According to PBE, a neutral Ti vacancy (V<sub>Ti</sub>) in cubic H<sub>6</sub>LiSrTi (space group #216) (36-atom simulation cell) has a computed widest gap near the Fermi level of 0.360 eV and a computed gap between filled and empty levels of 0.360 eV.
At the PBEsol level, a neutral F vacancy (V<sub>F</sub>) (next to 3 F, 2 Lu and 1 Y) in monoclinic F<sub>6</sub>LuY (space group #10) (32-atom simulation cell) shows a computed widest gap near the Fermi level of 5.041 eV and a computed gap between filled and empty levels of 0.797 eV.